PBE predicts that S substituting for Cl in rock-salt CsCl (Fm-3m) (1 in 16) has a total spin moment per cell of 1 μB. PBEsol gives scandium-site strontium (site 2 of 3) in ordered Sc0.5Al0.5N (Cm, no. 8) (16.7% Sr substitution) a total spin moment per cell of 1 μB and a maximum site-projected spin moment of 0.277 μB. rSCAN gives La substituting for Ca (6-fold site) in Ca3AsSb (Pmm2) (under -1% of biaxial strain in the (001) plane (on the ordered crystal's own axes), 8.33% La) (remark: doubtful: the moment doesn't fit the electron count, so bands are partly filled on this k-mesh) a total spin moment per cell of 0.846 μB and a maximum site-projected spin moment of 0.073 μB. r²SCAN+D3(BJ) gives tungsten-site antimony (site 2 of 4) in ordered WS1.25Se0.75 (Cm, no. 8) (12.5% Sb substitution) a total spin moment per cell of 1 μB and a maximum site-projected spin moment of 0.252 μB.